{"formula": "F_O defect in a-In-Ga-Zn-O with a cation ratio of In:Ga:Zn = 3:2:1", "case": "on a threefold-coordinated O site with Ga (1.85, 1.88 Å) and In (2.20 Å) neighbors in the pristine host", "xc": "DD-PBE0", "remark": "a learned potential made the glass; not checked against measurements; one site in one model", "Fermi level, counted upwards from the conduction band minimum, at which the ion takes two electrons and parts into a neutral O vacancy and a distant ion (charge +1) [eV]": 0.30}
{"formula": "zinc-blende GaAs", "sg": "F-43m", "case": "Pt_Ga, charge -2, spin 1/2, about Cs symmetry, nucleus: Pt with 4 As at 2.41 to 2.42 Å, part of the defect and with the most spin", "xc": "DD-PBE0 on HSE06 geometries", "remark": "transition-metal guests' couplings missed their lab check; much of the isotropic part may be the PAW potential's error; the orbital term is left out, and may be large", "isotropic ¹⁹⁵Pt hyperfine coupling a [MHz]": -88.5}
{"formula": "α-cristobalite SiO₂(101) surface with 4.9 single silanol groups per nm²", "case": "band of the bend of OH bonded to Si (2 modes per cell) at the reacting site before the step O-HfI3* + H2S → O-HfI2(SH)* + HI (earlier: HfI4 binds at O-H and loses I as HI), slab model with a cell area of 1.6 nm²", "xc": "PBEsol", "remark": "not checked against measurements; rough, from few k-points", "infrared intensity (per cell, summed over both in-plane directions) [km/mol]": 220}
{"formula": "an interstitial N2 molecule in amorphous Ga-Zn oxide (Ga:Zn = 5:1)", "xc": "HSE06 (relaxed in HSE06)", "remark": "a learned potential made the glass; not checked against measurements; a lower hop is often missed; one hop doesn't show how mobile it is", "standard deviation over sites beside voids of the lowest single-hop barrier (charge 0, N2 moves to another place) [eV]": 0.87}
{"formula": "C", "sg": "Fd-3m", "case": "Be on C's site next to interstitial C, charge -1, spin 1/2, about C1 symmetry, nucleus: C with 4 C at 1.44 to 1.57 Å, 2.26 Å from the atom with the most spin", "xc": "HSE06", "remark": "this charge is never the stable one", "principal ¹³C hyperfine value (smallest in size) [MHz]": 62.1, "principal ¹³C hyperfine value (middle in size) [MHz]": 63.0, "principal ¹³C hyperfine value (largest in size) [MHz]": 79.3, "core-polarization part of the isotropic ¹³C hyperfine coupling [MHz]": -4.58}
{"formula": "organosilicate glass (SiCOH) with one methyl group to each Si (modelled as Si22C22O33H66)", "case": "reaction Si-CH3 + CH3OH → Si-OCH3 + CH4 of one molecule with one Si-CH3 bond, at one 1.85 Å bond picked for a low transition state, with the attacked Si bonded to 2 O and 2 C, and the leaving C to 3 H and 1 Si at angles of 111°, 111° and 112° to the bond, in the product", "xc": "r2SCAN+rVV10", "remark": "the glass is a bond-switching model", "distance from the attacked Si to the molecule's O [Å]": 1.64}
{"formula": "IrSi", "sg": "Pnma", "case": "dissolved Ta, rich limits set by the pure elements or spontaneous vacancies, ignoring other compounds", "xc": "RPBE on r2SCAN geometries", "remark": "not checked against measurements", "equilibrium activation energy of diffusion as an interstitial, from its most stable site (Ir-rich) [eV]": 3.62, "equilibrium activation energy of diffusion as an interstitial, from its most stable site (Si-rich) [eV]": 4.01}
{"formula": "amorphous In-Ga oxide (In:Ga = 1:2)", "case": "O atom (bonded to 1 In and 2 Ga; 3.98 Å from the defect) at an O vacancy holding two H (charge 0; as two H on metals; the missing O was bonded to 2 In and 1 Ga; nearest metals Ga at 1.9 Å, Ga at 2.7 Å, In at 2.9 Å, Ga at 3.2 Å and In at 3.3 Å)", "xc": "LAK on r2SCAN geometries", "remark": "such values missed their lab check; a learned potential made the glass", "quadrupole coupling C_Q of ¹⁷O [MHz]": 5.57}